Calculated properties

Mg on Al's site in Al3Nb (I4/mmm) (the 4d Al site, D022 structure) was studied in GGA-PBEsol (remark: not checked against measurements), where its formation energy above that of the most favorable Mg site, at the Al-rich extreme where the formation energy of a native defect falls to zero equals 1.31 eV, its formation energy above that of the most favorable Mg site, at the Nb-rich extreme where the formation energy of a native defect falls to zero equals 0.16 eV and its ΔEf relative to the most stable Mg site (midpoint chemical potentials) equals 0.16 eV.